formula	space group	case	method	remark	formation energy [eV]
CaYPd6	P-6m2	neutral Y vacancy, 48-atom cell, from the pure elements	PBEsol	-	5.69
MgCdZn3O5	Cm	neutral V_O defect (site 4 of 5), 30-atom cell, μ_i = μ_i(pure element)	SevenNet-l3i5+D3(BJ) (machine-learned potential)	-	3.53
dizirconium carbide (Zr2C)	P-3m1	neutral V_Zr defect, 27-site supercell, μ_C at the C-rich limit	PBEsol	-	3.86
EuBi2O4Cl	P4/mmm	neutral V_Eu defect, 32-atom cell, μ_i = μ_i(pure element)	HSE06	doubtful: it includes the strain energy of another functional's geometry	14.84